Computed values

r2SCAN gives monoclinic Ba3 O6 Te1 in P2₁/c (temperature: 1200, phases: crystal) a volume of the crystal at 1200 K from ab initio molecular dynamics of 17.59 A^3/atom.